First-principles data

Potassium substituting for cadmium in zinc-blende CdTe (with the pure elements as reservoirs) was studied in HSE06 (remark: a lower state may be missing; not checked against measurements), where its defect formation energy at mid-gap equals 0.77 eV, its equilibrium charge state for a mid-gap Fermi level equals -1 e, its E_form at the VBM (q = +1) equals 0.63 eV and its E_form at the VBM (q = -1) equals 1.55 eV. Within HSE06, interstitial Pt in Ge4SeS3 (P-1) (an ordered alloy, with the pure elements as reservoirs) (remark: a lower state may be missing; a hybrid suits this metal reservoir poorly; not checked against measurements) is found to have a defect formation energy at mid-gap of 0.14 eV, an equilibrium charge state for a mid-gap Fermi level of 0.00 e, an E_form at the VBM (q = +2) of -0.74 eV and an E_form at the VBM (q = 0) of 0.14 eV.